formula	space group	system	method	DOS near E_F (about ±0.2 eV) [states/eV per atom]
trigonal Ga3CuNi2	P-3m1, trigonal	keeping the Ni2CuAl3 lattice	PBEsol	0.294